| Compound | Symmetry | Method | Result |
|---|---|---|---|
| FeLi<sub>2</sub>P<sub>4</sub>O<sub>12</sub> | Pc | r2SCAN+U | energy of formation -2.42 eV per atom |
| Hf<sub>2</sub>NiN<sub>3</sub> | C2/m | DFT-r2SCAN | density 9.96 g/cm³; cohesive energy 6.67 eV/atom |
| wurtzite AlP | P6<sub>3</sub>mc | r2SCAN+rVV10 | shear modulus 50 GPa; Young's modulus 126 GPa |
| Be<sub>2</sub>ZnN<sub>2</sub> | R-3m | DFT-r2SCAN | volume 8.9 Å³ per atom |
| InZn<sub>2</sub>AgSe<sub>4</sub> | I-42m | AMSET (on r2SCAN's bands) | mobility of electrons in the cell 680.6 cm²/(V s); mobility of holes in the cell 40.7 cm²/(V s) |
| Cu<sub>2</sub>NiZr | Cmcm | DFT-r2SCAN | net moment 0.00 μB per atom |
| ZnMnCaP<sub>2</sub> | P2/m | DFT-r2SCAN | volume 19.2 Å³ per atom |
| PdFe<sub>2</sub>S<sub>4</sub> | Imma | r2SCAN+rVV10 | largest atomic moment 3.37 μB; magnetisation 0.08 T; size of the spin polarisation at Fermi level 11 %; lead of parallel spins over the best other order -239 meV per magnetic atom |